DFT results

1. BaTiOF4 [Pca21]: HSE06 hybrid DFT ε_inf 2.57, wavenumber of the lowest optical phonon at the Γ point 32 1/cm, max. Gamma-point phonon frequency (incl. LO/TO splitting) 924 1/cm
2. tetragonal InAlP2 [P-4m2]: r2SCAN meta-GGA E_f -0.5 eV/atom
3. orthorhombic Sr2Sc2O5 [Pbam]: r2SCAN meta-GGA lattice thermal conductivity along the most conductive direction at 300 K (BTE, r2SCAN) 2.70 W/m-K
4. Li2Cd2O3 [C2/m], (101) surface: r2SCAN meta-GGA surface formation energy 0.6 J/m²
5. orthorhombic CaSc2O4 [Pnma]: r2SCAN, of the electrons alone, at long wavelengths refractive index anisotropy (Δn) 0.074, n 2.053
6. Sc5Sb4Se [Immm]: Eliashberg theory (on r2SCAN's linear response, with PBEsol's spin-orbit correction) γ (r2SCAN, with SOC correction if any) 7.79 mJ/(mol K²), T_c (anisotropic Eliashberg, r2SCAN, any SOC correction included) 0.0 K, λ 0.19, r2SCAN superconducting transition temperature from isotropic Eliashberg theory including any spin-orbit correction 0.0 K, λ × mean-squared phonon energy from r2SCAN (SOC correction included, if any) 83 meV², logarithmic average phonon frequency ω_log in r2SCAN, including any spin-orbit correction 18.1 meV
7. tetragonal CuZn2GaS4 [I-42m]: r2SCAN with the gap of HSE06, with independent particles maximum refractive index over all polarization directions at a wavelength of 1310 nm 2.42
8. AlGeO3 [P-31m], temperature: 300, grain: 5: r2SCAN meta-GGA lattice thermal conductivity κ_L in the c direction at 300 K from the phonon BTE with the r2SCAN functional 32.87 W/m-K
9. orthorhombic Ru2Sn3 [Pbcn]: Boltzmann equation in r2SCAN Wigner coherence term as a fraction of the total lattice thermal conductivity at 300 K (r2SCAN, Boltzmann transport) 28.15 %, average relative linewidth ⟨Γ/ω⟩ at 300 K from the r2SCAN phonon Boltzmann equation 1.74 %
10. tetragonal MgAl2GeN4 [I-42m]: r2SCAN+rVV10 elastic shear modulus 109 GPa, E-modulus 274 GPa
11. cubic Laves phase YbNi2: r2SCAN meta-GGA largest site-resolved magnetic moment 0.27 Bohr magnetons, net magnetization 0.17 T, magnitude of the spin polarization at the Fermi level 70 %, energy by which FM order is favored over the best competing order 5 meV per magnetic atom
12. YAP (YAlO3): Boltzmann equation in r2SCAN Wigner coherence term as a fraction of the total lattice thermal conductivity at 300 K (r2SCAN, Boltzmann transport) 5.36 %, r2SCAN anisotropy ratio (max/min) of the lattice thermal conductivity κ_L at 300 K 1.26, lowest directional κ_L at 300 K (r2SCAN) 9.74 W/m-K, mean relative phonon linewidth at 300 K (r2SCAN) 1.5 %, direction-averaged lattice contribution to the thermal conductivity at 300 K from Boltzmann transport theory at the r2SCAN level 11.29 W/m-K [experimental value: thermal conductivity = 11 W/(m K) (orthorhombic, single crystal, 300 K, undoped)]